K₂ZnGe₂O₆ in C222₁, no. 20 by r2SCAN meta-GGA → electric field gradient Vzz at K 2.32 ×10²¹ V/m², electric field gradient asymmetry η at the potassium nucleus 0.81, magnitude of the K quadrupole coupling constant 3.39 MHz, highest ν_NQR(K) 1.87 MHz, electric field gradient Vzz at Zn 2.60 ×10²¹ V/m², electric field gradient asymmetry η at the zinc nucleus 0.14
Fe₃Co in I4/mmm, no. 139 by r2SCAN with spin–orbit coupling → MAE density 0.16 MJ/m³, magnetocrystalline anisotropy (MCA) 0.011 meV per magnetic atom, magnetic anisotropy field HK 0.16 T, dimensionless magnetic hardness (κ) 0.18, theoretical (BH)_max 292 kJ/m³, spin magnetization 2.49 T; vs measured: Fe3Co (phase not stated): saturation magnetisation 2.504 T (298 K)
SrMg₃Ir in Pm-3m, no. 221 by r2SCAN meta-GGA → cell volume per atom 25.9 Å3/atom
BiVO(PO₄) in P-1, no. 2 by r2SCAN+U → first-order pressure coefficient of the electronic gap 4.5 meV/GPa, computed derivative of the band gap with respect to ln V -0.35 eV, computed dE_g^dir/d ln V -0.43 eV, d(log moment)/d(log volume) 0.05, B 76.9 GPa
ThCr2Si2-type TlCo₂S₂ in I4/mmm, no. 139 by r2SCAN meta-GGA → stiffness coefficient c11 110 GPa, stiffness coefficient c12 27.5 GPa, stiffness coefficient c13 34.7 GPa, stiffness coefficient c33 75.7 GPa, stiffness coefficient c44 19.7 GPa, stiffness coefficient c66 30.6 GPa
K₂AuH in Cmcm, no. 63 by r2SCAN+rVV10 → electric field gradient Vzz at H 0.091 ×10²¹ V/m², electric field gradient asymmetry η at the hydrogen nucleus 0.07, magnitude of the H quadrupole coupling constant 0.0063 MHz, highest ν_NQR(H) 0.0048 MHz
ZrTiF₆ in R-3m, no. 166 by r2SCAN+U → energy above the hull (EAH) 34 meV per atom, volumetric mass density 2.98 g/cm³
K₂HgTeSe in P2₁/m, no. 11 by r2SCAN with spin–orbit coupling → r2SCAN+SOC band gap 1.00 eV
Sr₂V₂O₇ in C2/m, no. 12 by r2SCAN meta-GGA → stiffness coefficient c44 35.4 GPa, stiffness coefficient c55 41.7 GPa, stiffness coefficient c66 22.2 GPa, stiffness coefficient c15 -14.7 GPa, stiffness coefficient c25 23.4 GPa, stiffness coefficient c35 5.8 GPa
SrCaPd₂Al₄ in Amm2, no. 38 by r2SCAN meta-GGA → distance between the nearest palladium and aluminum atoms 2.54 angstrom, distance between the nearest calcium and palladium atoms 2.97 angstrom, distance between the nearest strontium and palladium atoms 2.98 angstrom
CaScZn₂ in P4/mmm, no. 123 by r2SCAN meta-GGA → occupation n_3d per Sc atom 2.2, band center ε_3d − EF of occupied Sc states -1.48 eV, occupation n_3d per Zn atom 10, band center ε_3d − EF of occupied Zn states -7.20 eV
Pd₃AuSn₆ in R-3m, no. 166 by r2SCAN meta-GGA → optical reflectivity R at 450 nm 68 %, optical reflectivity R at 550 nm 69 %, optical reflectivity R at 633 nm 65 %, optical reflectivity R at 650 nm 65 %
ZnMoTeO₆ in P2₁2₁2, no. 18 by r2SCAN+rVV10 → electric field gradient Vzz at Zn -3.15 ×10²¹ V/m², electric field gradient asymmetry η at the zinc nucleus 0.70, magnitude of the Zn quadrupole coupling constant 9.30 MHz, highest ν_NQR(Zn) 2.59 MHz, electric field gradient Vzz at Mo -9.60 ×10²¹ V/m², electric field gradient asymmetry η at the molybdenum nucleus 0.60
ScMnNiGe2 in I-4m2 by r2SCAN meta-GGA → shortest Ge–Ge distance 2.40 angstrom, distance between the nearest manganese and germanium atoms 2.41 angstrom, distance between the nearest nickel and germanium atoms 2.41 angstrom, distance between the nearest scandium and germanium atoms 2.98 angstrom
Cr2FeIr9 in P4/mmm by r2SCAN meta-GGA → distance between the nearest chromium and iridium atoms 2.66 angstrom, shortest Ir–Ir distance 2.68 angstrom, distance between the nearest iron and iridium atoms 2.69 angstrom
BaBe(PO₄)F in Cc, no. 9 by r2SCAN shifted to the HSE06 gap → static refractive index n(0) 1.64, optical permittivity ε_opt 2.68, optical constant n at 589 nm 1.65, long-wavelength birefringence 0.008, birefringence (λ = 589 nm) 0.009, Abbe number Vd 83; vs measured: BaBe(PO4)F (babefphite, I41/amd): refractive index 1.632 (at 589 nm, along c)
Y4Sb2AsS in P2/m by r2SCAN+rVV10 → cell volume per atom 26.0 Å3/atom
Sr₂Zn₃Ge in Fmmm, no. 69 by r2SCAN meta-GGA → optical reflectivity R at 450 nm 31 %, optical reflectivity R at 550 nm 59 %, optical reflectivity R at 633 nm 65 %, optical reflectivity R at 650 nm 66 %
Li₄I₂BrCl in Pmn2₁, no. 31 by r2SCAN+rVV10 → electron effective mass 0.42 m_e
Hf2TiNi4Ge4 in Immm by r2SCAN meta-GGA → bulk resistivity times mean free path along the axis where the product is largest 52.5 ×10⁻¹⁶ Ω m²
LaAu₄Al₈Si in P4mm, no. 99 by r2SCAN meta-GGA → average interband ε₂ between 800 and 2500 nm 40
AgZn₁₁Ga₁₇ in Cm, no. 8 by r2SCAN meta-GGA → occupation n_4d per Ag atom 9.7, band center ε_4d − EF of occupied Ag states -5.71 eV, occupation n_3d per Zn atom 9.9, band center ε_3d − EF of occupied Zn states -7.85 eV, occupation n_4s per Ga atom 1.4, band center ε_4s − EF of occupied Ga states -5.77 eV
Ti₈Nb₂Ir in C2/m, no. 12 by r2SCAN meta-GGA → cell volume per atom 16.9 Å3/atom
NaCuCl₂ in Pnma, no. 62 by r2SCAN meta-GGA → electric field gradient Vzz at Na 0.23 ×10²¹ V/m², electric field gradient asymmetry η at the sodium nucleus 0.14, magnitude of the Na quadrupole coupling constant 0.582 MHz, highest ν_NQR(Na) 0.292 MHz, electric field gradient Vzz at Cu -8.68 ×10²¹ V/m², electric field gradient asymmetry η at the copper nucleus 0.15
Ag6RhF12 in R-3 by r2SCAN meta-GGA → bare plasma frequency ωpl 0.60 eV, square root of the mean-square Fermi velocity 0.89 ×10⁵ m/s, resistivity–mean free path product (ρλ) 128 ×10⁻¹⁶ Ω m², minimum plasma frequency 0.49 eV, ωp,max 0.65 eV, best-axis ρλ 112 ×10⁻¹⁶ Ω m²
C₁₃H₁₂Br₂N₂OZn in P-1, no. 2 by r2SCAN+rVV10 shifted to the HSE06 gap → n (λ = 589 nm, E at 49° to b) 1.73, n(589 nm) at 40° from the a axis 1.92, index of refraction at 589 nm for light polarized 31° from the c-axis 2.05
Sc3CoAl5 in Amm2 by r2SCAN meta-GGA → average interband ε₂ between 800 and 2500 nm 32
MoNi4Pd3 in I4/mmm by r2SCAN meta-GGA → E_form 0.04 eV per atom
Au₃Cd in Pm-3m, no. 221 by r2SCAN meta-GGA → imaginary dielectric function ε2 (interband only) at 3 eV 7.9, imaginary dielectric function ε2 (interband only) at 5 eV 4.0
La2YMg3 in P4/mmm by r2SCAN meta-GGA → imaginary dielectric function ε2 (interband only) at 3 eV 9.7, imaginary dielectric function ε2 (interband only) at 5 eV 4.6
FePt₄ZnGa₂ in P4/mmm, no. 123 by r2SCAN with spin–orbit coupling → MAE density 4.81 MJ/m³, magnetocrystalline anisotropy (MCA) 3.5 meV per magnetic atom
BiSbTe₃ in P2₁/m, no. 11 by r2SCAN shifted to the HSE06 gap with spin–orbit coupling → static refractive index n(0) 5.44, optical permittivity ε_opt 29.6, optical constant n at 589 nm 5.04, long-wavelength birefringence 0.942, birefringence (λ = 589 nm) 0.489, threshold energy for direct absorption of 1 per micrometer 0.54 eV